Simulation summary

At the HSE06 hybrid DFT level, rhombohedral Rb2ScInBr6 (space group R3) (on the lattice of K2ScInBr6) shows a calculated direct gap Eg,dir of 3.178 eV.

At the BEEF-vdW level, rhombohedral Mg3Hg2SSe4 (space group R3m) (remark: doubtful: the gap is so narrow that the bands may be inverted) shows a hole effective mass (harmonic mean over directions) of 0.137 m_e.

According to DFT (PBEsol), Zr3CuZn2 (space group P4/mmm) has a softest optical mode frequency at q = 0 (negative if unstable) of 93.86 cm⁻¹.

According to HSE06 hybrid DFT, tetragonal RhNi2AgAl4 (space group P4/mmm) (remark: without LO-TO splitting) has a maximum zone-center phonon frequency (no LO-TO splitting) of 344 cm⁻¹.

According to M08-SO, tetragonal GaAl5P6 (space group P-4m2) (at 4 GPa) has a calculated band gap Eg of 4.02 eV.

According to evGW0@PBEsol, Al4TeSeS2 (space group R3m) has a calculated direct gap Eg,dir of 2.223 eV.

At the DFT (PBEsol) level, Au2In (space group Cmc21) (remark: without LO-TO splitting) shows a maximum zone-center phonon frequency (no LO-TO splitting) of 171 cm⁻¹.

According to OFR2, MgMnO2 (space group P4/mmm) (remark: not the ground state) has a calculated band gap Eg of 0.00 eV.

According to HSE06 hybrid DFT, tetragonal Ir4Ga3Ge (space group P4/mmm) has an average volume per atom of 14.0 Å3/atom.

According to HSE12s, Sr4ZnMg (space group P4/mmm) has a calculated band gap Eg of 0.00 eV.

According to HSE06 hybrid DFT, orthorhombic SrPbO2 (space group Pmmn) has a calculated band gap Eg of 2.06 eV.

According to HSE06 hybrid DFT, tetragonal HfTiIn (space group P4/nmm) (on the lattice of HfZrIn) has a calculated band gap Eg of 0.00 eV.

According to HSE06+D3(BJ), triclinic CuAgSe4O10 (space group P-1) has a calculated band gap Eg of 1.77 eV.

At the DFT (PBEsol) level, monoclinic Sc6P3TeSe2 (space group C2/m) (on the lattice of Sc6As3TeSe2) shows a calculated band gap Eg of 0.00 eV.

At the SevenNet-0 (machine-learned potential) level, CsLaPbF6 (space group P3) shows a bulk modulus K of 39 GPa.

At the DFT (PBEsol) level, orthorhombic NiPd2O4 (space group Cmmm) shows an enthalpy of formation of -0.43 eV per atom.